Calculated properties

When MgIn [P4/mmm] is calculated with r²SCAN, the crystallographic density D_x is 5.09 g/cm^3, the energy relative to competing phases is -10 meV/atom, the cohesive energy (E_coh) is 2.19 eV/atom and the electronic density of states at the Fermi level N(E_F) is 0.36 per eV per atom.
When Ga2Hf5N6 [R-3m] is calculated with r²SCAN, the crystallographic density D_x is 10.82 g/cm^3, the cohesive energy (E_coh) is 6.60 eV/atom and the electronic density of states at the Fermi level N(E_F) is 0.193 per eV per atom.
We ran r²SCAN on TaRhTe2 [P3m1] and found that its crystallographic density D_x is 8.35 g/cm^3, its energy relative to competing phases is -5 meV/atom and its cohesive energy (E_coh) is 4.99 eV/atom.
We ran r²SCAN on Li2MgPb [F-43m] and found that its crystallographic density D_x is 5.03 g/cm^3, its cohesive energy (E_coh) is 2.26 eV/atom and its electronic density of states at the Fermi level N(E_F) is 0.084 per eV per atom.
We ran r2SCAN+D4 on α-germanium monosulfide and found that its crystallographic density D_x is 4.09 g/cm^3 and its energy relative to competing phases is 16 meV/atom. Measurements on it find a density of 4.24 g/cm³ (orthorhombic).
We ran r2SCAN+rVV10 on potassium tetrafluorogallate (KGaF4) [P21/m] and found that its crystallographic density D_x is 3.61 g/cm^3 and its cohesive energy (E_coh) is 4.31 eV/atom.
When PbMgCl6 [P312] is calculated with r2SCAN+rVV10, the crystallographic density D_x is 3.51 g/cm^3 and the cohesive energy (E_coh) is 2.99 eV/atom.
When TlAs4O6I [P6/mmm] is calculated with r2SCAN+rVV10, the crystallographic density D_x is 5.46 g/cm^3, the energy relative to competing phases is -3 meV/atom and the cohesive energy (E_coh) is 3.97 eV/atom.
We ran r2SCAN+rVV10 on skutterudite rhodium triarsenide and found that its crystallographic density D_x is 7.15 g/cm^3, its energy relative to competing phases is -61 meV/atom and its cohesive energy (E_coh) is 4.25 eV/atom. Experimentally, it has a density of 7.21 g/cm³ (skutterudite, 298 K, X-ray density).
We ran r²SCAN on HoHfN2 [P4/mmm] and found that its crystallographic density D_x is 12.11 g/cm^3, its energy relative to competing phases is 91 meV/atom and its electronic density of states at the Fermi level N(E_F) is 0.19 per eV per atom.
We ran r²SCAN on Ba2Pt2H [Pmmn] and found that its crystallographic density D_x is 8.21 g/cm^3, its energy relative to competing phases is 29 meV/atom, its cohesive energy (E_coh) is 4.35 eV/atom and its electronic density of states at the Fermi level N(E_F) is 0.34 per eV per atom.
We ran r²SCAN on Zn2Ti4N3 [P-3m1] and found that its crystallographic density D_x is 5.76 g/cm^3, its energy relative to competing phases is 53 meV/atom, its cohesive energy (E_coh) is 5.35 eV/atom and its electronic density of states at the Fermi level N(E_F) is 0.45 per eV per atom.
When Li2Ce4N4S3 [I4/mmm] is calculated with r2SCAN+rVV10, the crystallographic density D_x is 5.51 g/cm^3, the energy relative to competing phases is 59 meV/atom and the cohesive energy (E_coh) is 5.60 eV/atom.
We ran r²SCAN on PtGaSi [R-3m] and found that its crystallographic density D_x is 9.77 g/cm^3, its energy relative to competing phases is -5 meV/atom, its cohesive energy (E_coh) is 4.96 eV/atom and its electronic density of states at the Fermi level N(E_F) is 0.34 per eV per atom.
We ran r²SCAN on Ho4Ru4Ir4Si8H [Fmm2] (non-spin-polarized) and found that its crystallographic density D_x is 10.43 g/cm^3 and its electronic density of states at the Fermi level N(E_F) is 0.267 per eV per atom.
We ran r²SCAN on MnAl6 [Cmcm] (no spin) and found that its crystallographic density D_x is 3.44 g/cm^3, its cohesive energy (E_coh) is 3.65 eV/atom and its electronic density of states at the Fermi level N(E_F) is 0.264 per eV per atom. Experimentally, MnAl6 (Cmcm) has a density of 3.307 g/cm³ (X-ray).
When CaSn(BO3)2 [R-3] is calculated with r2SCAN+rVV10, the crystallographic density D_x is 4.21 g/cm^3, the energy relative to competing phases is -15 meV/atom and the cohesive energy (E_coh) is 6.22 eV/atom. As measured, it has a density of 4.2 g/cm³ (nordenskiöldine).
We ran GGA-PBEsol on LuGa2 [Imma] and found that its crystallographic density D_x is 9.38 g/cm^3 and its electronic density of states at the Fermi level N(E_F) is 0.46 per eV per atom.
When BaPbTi2O6 [Amm2] is calculated with r2SCAN+rVV10, the crystallographic density D_x is 7.00 g/cm^3, the energy relative to competing phases is 2 meV/atom and the cohesive energy (E_coh) is 6.27 eV/atom.
We ran r²SCAN on La2Ru2Al [P21/c] and found that its crystallographic density D_x is 7.54 g/cm^3, its energy relative to competing phases is 23 meV/atom, its cohesive energy (E_coh) is 5.26 eV/atom and its electronic density of states at the Fermi level N(E_F) is 0.52 per eV per atom.
When CuGa2PS6 [Cc] is calculated with DFT-LDA, the crystallographic density D_x is 3.66 g/cm^3.
When Ac2BiI2 [P-3m1] is calculated with vdW-DF-cx, the crystallographic density D_x is 7.14 g/cm^3, the energy relative to competing phases is 15 meV/atom and the electronic density of states at the Fermi level N(E_F) is 0.36 per eV per atom.
When Li3AgCl4 [P-43m] is calculated with r²SCAN, the crystallographic density D_x is 2.55 g/cm^3 and the energy relative to competing phases is 19 meV/atom.
We ran GGA-PBEsol on IrGaSn [F-43m] and found that its crystallographic density D_x is 11.02 g/cm^3 and its electronic density of states at the Fermi level N(E_F) is 0.57 per eV per atom.